Computed values

the aqueous cleavage of the Ga-As bond of Ga(OH)2(H2O)-AsH2 (a cluster model of GaAs) by OH⁻, 4 further explicit waters, etchant at 1 mol/L, hydrolysis by ωB97M-V/C-PCM//B3LYP-D4 (remark: this method missed its lab check; rough, as its top isn't a saddle; the metal has fewer neighbors than in many solids, so may react far more easily than its film; the metal may hold too few waters; ωB97M-V's barriers on metals are below measured ones) → Gibbs energy barrier at 25 °C (largest rise from the reactants or any minimum reached first) 82.2 kJ/mol, log10 of the Eyring rate per bond in s⁻¹ (25 °C, 1 mol/L of etchant) -1.6
glassy Si4O5N2, one NO molecule, bottleneck in one glass model, ring made of 6 Si, 1 N and 5 O atoms, centred 1.97 Å from the nearest unperturbed host atom, closest guest–host contact N–O at 2.33 Å by r²SCAN+rVV10 (remark: a learned potential made the glass; the search can miss sites where the gas takes an electron or reacts) → length of the hop over the barrier 4.8 Å, largest net move of an atom of the glass in the hop over the barrier 0.2 Å
clean Rh(111), C atom (bonded to 3 H and Si; C-Si 1.87 Å; one of 3 alike) of intact adsorbed SiMe4, surface coverage 1.01 nm⁻² by r²SCAN+rVV10 → bond length C-H 1.09 Å, height above the adsorbate-free surface's top heavy atom 5.7 Å
clean W(110), reaction [C2H3O2]* + Ru(tmm)(CO)3 → [C2H3O2]Ru(tmm)(CO)2* + CO (Ru(tmm)(CO)3 = tricarbonyl(trimethylenemethane)ruthenium) at a full inhibitor layer of acetic acid (bound by AcOH → C2H3O2* + ½ H2; 7.4 per nm²), less one molecule per cell,, cell footprint 1.48 nm² by r²SCAN+rVV10 (remark: not checked against measurements; a lower path may exist; an unconfirmed saddle) → transition-state energy (relative to the separated reactants) 2.13 eV, activation barrier (from the adsorbed state) 2.47 eV
reaction Mo(PhEt)2* → Mo(PhEt)* + PhEt* on Mo(110) precovered with 4.6 H per nm², 1.75 nm² cell, PhEt: ethylbenzene by RPBE//rev-vdW-DF2 (remark: the path may rise further; any barrier to entering the layer is left out; only an estimate, as no saddle converged) → energy of the transition state relative to the gas-phase reactant 1.52 eV
SiF3(OH) → SiF3 + OH (gas phase) by r²SCAN-D4//ωB97X-D3(BJ) (remark: not checked against measurements) → bond dissociation energy at 0 K 5.70 eV
amorphous oxide with a metal composition of In:Ga:Zn = 1:4:1, In atom (neighbours O at 2.08, 2.11, 2.17, 2.21, 2.28 and 2.47 Å; nearest metal Zn at 3.15 Å; 5.01 Å from the defect) at an O vacancy (charge +1; the missing O was bonded to 3 Ga; nearest metals Ga at 1.7 Å, Ga at 2.0 Å, Ga at 2.1 Å, Ga at 2.8 Å and Ga at 3.4 Å) by r2SCAN (remark: a learned potential made the glass; this form is never the stable one in HSE06) → net s spin on the atom (in its PAW sphere) 0.006 electrons, net p spin on the atom (in its PAW sphere) 0.002 electrons, net d spin on the atom (in its PAW sphere) 0.001 electrons
HF-promoted Si–N hydrolysis of the silicon nitride model cluster Si(NH2)3-N(SiH3)2 in water, associative attack at 1 molar etchant, with 3 more water molecules included explicitly by r²SCAN-D4/SMD//B3LYP-D4 (remark: this method missed its lab check; probably overstates the barrier, as another protonated group would leave first; ωB97M-V's Si-N barriers are far below those from measured etch rates) → Gibbs energy barrier at 25 °C (largest rise from the reactants or any minimum reached first) 81.5 kJ/mol, log10 of the Eyring rate per bond in s⁻¹ (25 °C, 1 mol/L of etchant) -1.5
amorphous In-Ga-Zn oxide (In:Ga:Zn = 2:1:1), Ga atom (bonded to 4 O at 1.80 to 1.86 Å), defect-free, quenched sample 1 by LAK on r²SCAN geometries (remark: such values missed their lab check; a learned potential made the glass; the sign means little, as η is near 1) → quadrupole coupling C_Q of ⁷¹Ga 14.4 MHz
the reaction TiCl* → Ti* + Cl* on Si-terminated C49-TiSi2(021) (axes a < c < b) by r²SCAN+rVV10//rev-vdW-DF2 (remark: this method puts whole depositions too far uphill) → reaction energy (each species adsorbed separately) 0.66 eV
atomic S adsorbed on bare NiAl(110), coverage 1.08 per nm² by vdW-DF2 (remark: the same calculation in r2SCAN+rVV10 missed its lab check) → adsorption energy (negative if bound) -4.08 eV
*CH3CCH3 → *CH3CCH2 + *H on the Ni/Si-terminated NiSi(111) facet by rev-vdW-DF2 → C-H distance in the transition state (breaking bond) 1.52 Å, magnitude of the transition state's imaginary frequency (rigid slab) 865 cm-1, net Bader charge on the adsorbate in the transition state -0.92 e, zero-point correction to the forward barrier -0.17 eV
BBB(ads) → B2(ads) + B(ads) on Si-terminated CoSi2(111) by harmonic transition-state theory on r²SCAN+rVV10//rev-vdW-DF2 (remark: the same calculation in rev-vdW-DF2 missed its lab check on barriers; a pose that displaces a surface atom is lower; the saddle has no imaginary mode on a rigid slab; the surface itself rearranges; a lower path, on which other bonds change too, may exist) → log10 of the forward rate constant in s⁻¹ (200 °C) 4.3, log10 of the forward rate constant in s⁻¹ (300 °C) 5.8, log10 of the forward rate constant in s⁻¹ (400 °C) 6.7
alpha-Al2O3 (space group R-3c), interstitial N, charge +2, spin 1/2, about C1 symmetry, nucleus: Al with 6 O at 1.81 to 2.03 Å, 2.55 Å from the atom with the most spin by r²SCAN on HSE06 geometries (remark: a lower, rearranged state exists; the isotropic part lacks core polarization) → isotropic ²⁷Al hyperfine coupling a 29.5 MHz, axial ²⁷Al hyperfine coupling b (A∥ = a + 2b) 2.68 MHz
[TiO(C2H6O7P2)(H2O)3](aq), octahedral, singlet, ligand bound by 2 phosphoryl O, protonated at alcohol O and phosphoryl O ×2; ligand, in any protonation state: 1-hydroxyethane-1,1-diphosphonate by ωB97M-V/SMD//B3LYP-D4 with 12 explicit outer waters → total intrinsic atomic orbital charge on the outer waters 0.26 e
O vacancy holding two H in amorphous InGaZnO4 by HSE06 (relaxed in HSE06) (remark: a learned potential made the glass; not checked against measurements; a larger cell would probably lower r2SCAN's barrier at some sites) → standard deviation over sites of the lowest single-hop barrier (charge 0, from two H on metals to H2) 0.17 eV
zinc-blende GaP (space group F-43m), B on P's site by DD-RSH-CAM (remark: a further charge may be stable) → highest stable charge 0.00 e, lowest stable charge -2 e
aqueous cleavage of the Si-O bond of Si(OSiH3)(OH)2-OSiH3 (a cluster model of SiO2) by water (helped by acetic acid), associative attack at 1 molar etchant, with 3 more water molecules included explicitly by LC-ωPBE-D3(BJ)/SMD//B3LYP-D4 (remark: this method missed its lab check; in ωB97M-V/SMD it lies below a neighboring minimum, so is no barrier from that side) → Gibbs energy of the second transition state relative to the separated reactants (H transfer, 25 °C) 74.8 kJ/mol, Gibbs energy of the third transition state relative to the separated reactants (H transfer, 25 °C) 72.1 kJ/mol, Gibbs energy of the fourth transition state relative to the separated reactants (Si-O breaks, 25 °C) 77.6 kJ/mol
LaRh6Ge4 (space group P-6m2), r2SCAN structure by PBEsol → product ρλ of resistivity and mean free path (constant mean free path, along a) 25.5 ×10⁻¹⁶ Ω m², product ρλ of resistivity and mean free path (constant mean free path, along c) 17.4 ×10⁻¹⁶ Ω m², product ρλ of resistivity and mean free path (constant mean free path, from the conductivity's mean over directions) 22.1 ×10⁻¹⁶ Ω m²
amorphous oxide with a metal composition of In:Ga:Zn = 2:3:1, O atom (bonded to 3 Ga; 2.78 Å from the defect) at interstitial H (charge +1; as a hydroxyl; nearest metals Ga at 2.4 Å, Zn at 2.8 Å, In at 2.8 Å, In at 3.4 Å and In at 3.5 Å) by HSE06 on r²SCAN geometries (remark: such values missed their lab check; a learned potential made the glass) → quadrupole coupling C_Q of ¹⁷O 5.66 MHz
diamond cubic Si (space group Fd-3m), substitutional Ag atom, charge -2, spin 1/2, about C1 symmetry, nucleus: Si with 4 Si at 2.36 to 2.37 Å, 3.85 Å from the atom with the most spin by r²SCAN on HSE06 geometries → net spin on the atom (in its Voronoi cell) 0.034 electrons
gas-phase reaction [B(OH)3]2 → 2 B(OH)3 by CCSD(T)//PBE0-D3(BJ) (remark: not checked against measurements; the dimer is a loose pair) → dissociation enthalpy at 298 K 40.4 kJ/mol
Y-substituted polar orthorhombic ZrO2 with Y on 6.25% of cation sites and 1.56% of the O sites vacant to compensate it, (111) film, -2% biaxial strain, Zr30Y2O63 SQS cell, homogeneous polarization switching via Pbcm with O crossing the cation planes by r²SCAN+rVV10 (remark: this method missed its lab check; real films switch at far lower fields) → intrinsic coercive field from the path's steepest slope (forward) 13.8 MV/cm, intrinsic coercive field from the path's steepest slope (backward) 12.6 MV/cm
Zn/Si co-substituted wurtzite Al0.67Sc0.33N with cation-site fractions of 4.17% Zn and 4.17% Si, fully relaxed Al28Sc16Si2Zn2N48 supercell, one special quasi-random structure by r²SCAN+rVV10 → mean Bader charge of Al 2.49 e, mean Bader charge of Sc 1.88 e, mean Bader charge of Si 3.12 e, mean Bader charge of Zn 1.08 e, mean Bader charge of N -2.26 e
m-HfO2, substitutional Zr on the Hf site, charge -1, spin 1/2, about C1 symmetry, nucleus: Zr with 7 O at 2.11 to 2.30 Å, part of the defect and with the most spin by DD-PBE0 on HSE06 geometries → net spin on the atom (in its Voronoi cell) 0.430 electrons
amorphous oxide of In and Ga in the atomic ratio 3:1, O atom (of those within 4 Å) whose 1s level changes most at an O vacancy (charge +2) by LAK on r²SCAN geometries (remark: such values missed their lab check; a learned potential made the glass; some sites include a lasting rearrangement of the glass) → size of the quadrupole coupling C_Q of ¹⁷O (mean over the 4 sites where it's bonded to 4 In) 2.93 MHz
amorphous In-Ga oxide (In:Ga = 1:5), O atom (bonded to 4 Ga; 2.81 Å from the defect) at interstitial H (charge -1; as a hydroxyl; nearest metals Ga at 2.4 Å, Ga at 2.4 Å, In at 2.5 Å, In at 2.6 Å and Ga at 3.0 Å) by r2SCAN (remark: not checked against measurements; a learned potential made the glass; metals trap two of the electrons, and in HSE06 such forms are almost never as stable as charge +1; without the cell's charged background, about 0.2 eV higher per unit of positive charge; with the core hole its sign may differ) → initial-state O 1s binding-energy shift (relative to its element's mean in the defect-free film) -0.31 eV, initial-state O 1s binding-energy shift (relative to the same atom without the defect) -0.03 eV
O3 on an otherwise clean Cu(111) surface, undissociated, 1.14 molecules/nm² by r²SCAN+rVV10 (remark: at best metastable, as a reacted form is lower in r2SCAN+rVV10) → shortest bond from adsorbate O to surface Cu 1.94 Å, largest change in O-O bond length on adsorption 0.176 Å
LuSi (space group Cmcm), single Lu self-diffusion hop by the vacancy mechanism, jump distance 3.43 Å, fractional displacement (0, -0.28, -0.5) by r2SCAN (remark: not checked against measurements) → energy barrier 3.02 eV
bilayer of MoSSe (Se-Mo-S from the bottom) on MoSSe (S-Mo-Se from the bottom) midway between AbA BcB and AbA CaC stacking, bottom-up stacking notation, uppercase anions, clamped-ion calculation in an external out-of-plane field D/ε0 (up is positive) by rev-vdW-DF2 (remark: not checked against measurements) → energy relative to AbA BcB stacking at -2 V/nm 15.53 meV per unit cell, energy relative to AbA BcB stacking at -1 V/nm 15.34 meV per unit cell, energy relative to AbA BcB stacking at -0.4 V/nm 15.23 meV per unit cell, energy relative to AbA BcB stacking at 0 V/nm 15.15 meV per unit cell, energy relative to AbA BcB stacking at 0.4 V/nm 15.07 meV per unit cell, energy relative to AbA BcB stacking at 1 V/nm 14.94 meV per unit cell
α-quartz SiO2 (space group P3221), N-F pair (N_O–F_i), charge -1, spin 1/2, about C1 symmetry, nucleus: Si with 3 O at 1.66 to 1.72 Å, 1 F at 1.72 Å and 1 N at 1.73 Å, 1.73 Å from the atom with the most spin by DD-PBE0 on HSE06 geometries (remark: the isotropic part lacks core polarization) → isotropic ²⁹Si hyperfine coupling a 35.8 MHz, axial ²⁹Si hyperfine coupling b (A∥ = a + 2b) -0.90 MHz
VSi2 (space group P6222), V vacancy by r2SCAN → relaxation volume (162-site supercell) -2.0 Å³